With RPBE at r2SCAN's lattice, we obtain for a beryllium-for-gallium substitution neighboring an oxygen-for-nitrogen substitution in GaN (charge 0, C3v symmetry, local vibrational mode: the highest of 4, 2-fold degenerate) (remark: may lie within the host's longitudinal optical band) a harmonic vibrational frequency of 743 1/cm.
Calculations on the dissociation of adsorbed Al(C2H5)3I into adsorbed Al(C2H5)2I and C2H5 on the Al-terminated Al3Ti(110) surface with r2SCAN+rVV10//rev-vdW-DF2 (remark: this method puts whole depositions too far uphill) yield an energy of reaction with all species adsorbed separately of -0.26 eV.
Calculations on the recoil ejection of Si from the surface of rearranged form of amorphous Si3N4 with NH2 and NH (kick along the outward normal to the Si atom, which has 4 Si-N bonds to the surface and lies 3.29 Å below the highest atom, 1.16 nm² cell at 0 K, one trajectory after a recoil of 19.35 eV) with r2SCAN molecular dynamics (remark: a learned potential made the glass) yield a PE gain (t = 4.81 fs) of 3.26 eV, a PE gain (t = 10.4 fs) of 5.18 eV, a PE gain (t = 16.51 fs) of 6.89 eV, a PE gain (t = 21.97 fs) of 8.73 eV, a PE gain (t = 29.17 fs) of 10.79 eV and a PE gain (t = 37.57 fs) of 12.43 eV.
With HSE, we obtain for interstitial W in FeSi-type RuSi [P213] (remark: this charge state isn't settled) a shortest W–Si bond length, q = +2 of 2.29 angstrom.
Calculations on the reaction Al* + 3 F* + Sn(acac)2(g) → Al vacancy + AlF2(acac)(g) + SnF(acac)(g) at a top Al atom (originally bonded to 3 O and 3 F) on fluorinated α-Al2O3(0001), with 15.3 F per nm² (1.37 nm² cell) with r2SCAN+rVV10 (remark: this method missed its lab check on which materials etch) yield a net reaction energy per atom removed of 3.43 eV.
Calculations on gaseous AgCp⁻ (doublet, anion of: (cyclopentadienyl)silver) with ωB97X-D3(BJ) yield a zero-point vibrational energy of 2.205 eV.
Calculations on (Al, Sb) co-doped anatase TiO2 (2 Al_Ti + 2 Sb_Ti in 8 f.u.) (most stable of the configurations tested, unstressed C2/m structure) with r2SCAN+rVV10 (remark: not checked against measurements) yield a greatest distance of any O atom from its ideal site of 0.07 angstrom.
With ωB97M-V/SMD//B3LYP-D4 with no outer waters, we obtain for [Ca(H2O)9]²⁺ + SO4²⁻ = [Ca(SO4)(H2O)5] + 4 H2O (aqueous) (ligand, in any protonation state: sulfate) (remark: this method missed its lab check; the method's mean absolute error on like measurements is 8.1 log units) a log stability constant (log₁₀ K) at 25 °C of 11.9 and a standard molar Gibbs energy of reaction at 25 °C of -67.9 kJ mol⁻¹.
With scalar-relativistic r2SCAN, we obtain for a neutral Rb atom interacting with a neutral La atom in vacuum (spin-polarized (unrestricted), lowest state found) an expectation value of the S² operator with the atoms 2.4 Å apart of 2.05, an expectation value of the S² operator with the atoms 2.6 Å apart of 2.09, an expectation value of the S² operator with the atoms 2.8 Å apart of 2.16, an expectation value of the S² operator with the atoms 3 Å apart of 2.23 and an expectation value of the S² operator with the atoms 3.25 Å apart of 2.28.
Calculations on a C atom (in a molecule with no bond to the surface; bonded to 3 H and N; one of 2 alike) of intact adsorbed HNMe2 on α-quartz SiO2(0001) with 9.7 geminal silanols per nm² (coverage 0.70 per nm²) with r2SCAN on r2SCAN+rVV10 geometries yield a Bader charge on C in the ground state of 0.38 e, a Bader charge on core-ionised C, counting the hole's positive charge of -0.76 e, an increase in the adsorbate's Bader electron population with the core hole (an overestimate of the charge transfer) of 0.08 and a spread of the C 1s initial-state shifts across like atoms (highest minus lowest) of 0.11 eV.
With LAK on r2SCAN geometries, we obtain for an In atom (bonded to 6 O; 3.76 Å from the defect) at interstitial H (charge -1; as H on metal; nearest metals Zn at 1.7 Å, Zn at 1.8 Å, Zn at 1.9 Å, In at 3.3 Å and In at 3.3 Å) in a-In–Ga–Zn–O with cation ratio In:Ga:Zn = 5:1:3 (remark: such values missed their lab check, which had only other elements; a learned potential made the glass; usually not the lowest form at this charge) a ¹¹⁵In nuclear quadrupole coupling constant (C_Q) of -167 MHz.
With PBE0-D3(BJ), we obtain for gaseous Mo(OH)4 a magnitude of the dipole moment of 2.31 D, a HOMO energy, E_HOMO of -5.82 eV, a calculated E_gap (HOMO-LUMO) of 4.33 eV, a zero-point correction of 139.0 kJ mol⁻¹, a standard entropy S° at 298 K of 383 J/(mol K) and a strongest IR band position (harmonic) of 690 1/cm.
With ωB97X-D3(BJ), we obtain for the gas-phase reaction Hf(CH3O)3Cp + SiH3OH → Hf(OSiH3)(CH3O)3 + CpH (second reactant: a molecular model of a lone silanol, in its smallest model; surface modeled: silica) a Hf–C bond distance (reacting bond, first reactant) of 2.51 angstrom, a Mayer bond order of the first reactant's reacting hafnium–carbon bond of 1.56, a net charge on the Hf atom in reactant 1 by Hirshfeld partitioning of 0.73 e, a bond distance d(H–O) (reactant 2, reacting bond) of 0.96 angstrom and a MBO(H–O) for the reacting bond in the second reactant of 0.94.
Calculations on a surface Cu atom (bonded to 9 Cu, and to Cl of the adsorbate; level with the adsorbate-free surface's top heavy atom; one of 6 alike) beside reacted GeCl2 (split into Ge (on Cu) and 2 × Cl (on Cu)) on bare Cu(111) surface (surface concentration Γ = 1.14 nm⁻²) with r2SCAN+rVV10 (remark: other products may be lower) yield a length of the shortest copper–copper bond of 2.47 angstrom, a longest Cu–Cu bond length of 2.58 angstrom and an interatomic distance of the Cu-Cl bond (substrate to adsorbate) of 2.36 angstrom.
Calculations on an O atom (neighbours Ga at 1.81 Å (which has 4 O), Zn at 1.98 Å (4 O), In at 2.10 Å (5 O); 3.25 Å from the defect) at an O vacancy (charge +1; the missing O was bonded to 2 In and 1 Ga; nearest metals Ga at 1.7 Å, In at 1.9 Å, In at 2.4 Å, Zn at 3.2 Å and Zn at 3.3 Å) in amorphous InGaZnO4 (cooled at 3 K/ps) with r²SCAN (remark: not checked against measurements; a learned potential made the glass; this form is never the stable one in HSE06) yield an isotropic ¹⁷O hyperfine constant a_iso of -39.9 MHz, a smallest-magnitude ¹⁷O A-tensor principal component of -28.1 MHz, a principal ¹⁷O hyperfine coupling constant of intermediate magnitude of -28.2 MHz and a ¹⁷O hyperfine coupling Azz (largest-magnitude principal value) of -63.5 MHz.
Calculations on the gas-phase reaction W((CH3)3CN)2(N(CH3)2)2 → W((CH3)3CN)2(N(CH3)2) + N(CH3)2 with ωB97M-V//PBE0-D3(BJ) (remark: not checked against measurements) yield an enthalpy change for the reaction at 298 K of 344.6 kJ mol⁻¹.
Calculations on gaseous GeMe3(nBu) with PBE0-D3(BJ) yield a shortest centre–ligand Ge–C bond length of 1.952 angstrom, a longest Ge–C distance from central atom to ligand of 1.959 angstrom, an intrinsic atomic orbital charge on the central Ge of 1.02 e and a QTAIM atomic charge q(Ge) at the central atom of 1.60 e.
Calculations on a fluorine-for-sulfur substitution in 3R-MoS2 [R3m] (Wyckoff 3a site, 3-fold coordinated by Mo, mean neighbour distance 2.40 Å) with r2SCAN+rVV10 with HSE06 band edges (remark: this method missed its lab check) yield a trap level Et − Ev (1+/0) of 0.69 eV and a trap depth Ec − Et (1+/0) of 0.73 eV.
With transition-state theory on r2SCAN on r2SCAN+rVV10 geometries, we obtain for one H2O molecule in non-crystalline SiCN hydrogenated to 21 at.% H (cell formula Si46N32C26H28) (remark: not checked against measurements; the glass is a bond-switching model; may hold only below about 10^1 Pa; for the intact gas, which may also react with the glass; may be too low, as a cell with no path isn't counted; uncertain by an order of magnitude or more; a real film may be far more permeable; in some cells a lower path may be missing) a log10 of the permeability coefficient in mol/(m·s·Pa) at infinite dilution and 25 °C, median over 4 simulation cells of -36.3.
With r2SCAN-D4/SMD//B3LYP-D4, we obtain for the breaking of the zinc–oxygen bond by aqueous H2PO4⁻ in the Zn(OH)(H2O)2–OZn(OH)(H2O)2 cluster model of indium, gallium, zinc or tin oxide (for example IGZO or ITO) (explicit solvation by 3 extra H2O, etchant conc. 1 M, alternate mechanism to the lowest found, via initial addition of the new ligand to the metal) (remark: this method missed its lab check; the metal has fewer neighbors than in many solids, so may react far more easily than its film; the metal may hold too few waters; ωB97M-V's barriers on metals are below measured ones; forms with a further bridge, which can be much lower, were left out) a free energy of activation ΔG_act (25 °C, max. rise from reactants or any prior minimum) of 28.6 kJ mol⁻¹.
Calculations on the reaction Al* + F* + SiBr4(g) → AlBr* + SiFBr3(g) at a top Al atom (originally bonded to 4 F and 2 O) on amorphous AlOF (in a rebuilt form of the surface, 1.39 nm² cell) with rev-vdW-DF2//r2SCAN+rVV10 (remark: not checked against measurements; one site of one small amorphous model) yield a reaction energy of the ligand's uptake of -0.22 eV.
Calculations on a silicon divacancy in 4H-CSi [P63mc] (hk configuration on Si sites, total magnetic moment 6 μ_B for q = -2 and 5 μ_B for q = -3, metastable configuration for q = -2 and -3) with HISS + one-dimensional multiphonon theory with HSE06 coupling (remark: the same atoms are lower as another defect; the pair isn't bound at some charges; from an extrapolated curve; such values missed their lab check badly, and real capture can be far faster) yield a σn(T = 300 K) for direct multiphonon capture of an electron at a defect of charge -2 of 1.1e-19 cm².
With ωB97M-V/SMD//B3LYP-D4 with 12 explicit outer waters, we obtain for aqueous [Sn(HO2)(OH)3(H2O)2] (octahedral, singlet, ligand bound by 1 O, protonated at O; ligand, in any protonation state: peroxide) a total IAO charge on the outer water molecules of 0.04 e.
With rev-vdW-DF2//r2SCAN+rVV10, we obtain for SiH3(NiPr2) adsorbed on Si(100)-(2×1), with one F on each dimer atom (coverage 0.85 per nm², intact) (remark: not checked against measurements; at best metastable, as a reacted form is lower in r2SCAN+rVV10) an E_ads (negative for stable adsorption) of -0.49 eV.